Computed values

When Co₂NbGe₂ (#127) is calculated with DFT-r2SCAN, the density is 9.030 g/cm³, the mean distance to the nearest neighbour is 2.479 Å, the lattice constant a is 6.994 Å, the lattice constant c is 2.677 Å and the mean distance from the Co site to its 6 nearest neighbours is 2.449 Å.
We ran DFT-r2SCAN on KZnAs (#194) (same cell size and shape as RbZnAs) and found that its calculated smallest direct gap is 0.557 eV.
We ran DFT-r2SCAN on Y3ScO6 (R3) (+0.8% uniaxial strain along [0001]) and found that its energy relative to the unstrained cell is 0.408 meV/atom and its uniaxial stress, positive in tension is 1.186 GPa.
We ran PET-MAD-S 1.6 (machine-learned potential) on Ba₃Mg₄Zn₂Sb₆ (#157) (-1.6% strain applied along the [11-20] axis) and found that its volume is 31.0 Å³/atom.